DFT results

saddle point of the gas-phase HfCl₄ + c-(CH₂SiH₂CH₂SiH₂) → Hf(CH₂SiH₂CH₂SiH₂Cl)Cl₃ reaction, singlet path; second reactant: a molecular model of a carbosilane ring of two Si; surface modeled: a low-k organosilicate by ωB97X-D3(BJ) (remark: another of the model's groups binds in the highest saddle, which may lie too low) => Hf-Cl distance (breaking bond) 2.58 Å, Hf-Cl Mayer bond order (breaking bond) 0.52, Si-C distance (breaking bond) 2.19 Å, Si-C Mayer bond order (breaking bond) 0.59, Hf-C distance (forming bond) 2.37 Å, Hf-C Mayer bond order (forming bond) 0.54
complex formed between HfCl₄ and Si(CH₃)(OSiH₃)₃ in the gas phase before they react to yield Hf(CH₃)Cl₃ and SiCl(OSiH₃)₃, singlet; second reactant: a molecular model of a methyl; surface modeled: a low-k organosilicate by ωB97X-D3(BJ) => Hf-Cl distance (bond that the reaction breaks) 2.34 Å, Hf-Cl Mayer bond order (bond that the reaction breaks) 1.05, Si-C distance (bond that the reaction breaks) 1.83 Å, Si-C Mayer bond order (bond that the reaction breaks) 1.27, Hf-C distance (bond that the reaction forms) 4.15 Å, Hf-C Mayer bond order (bond that the reaction forms) 0.00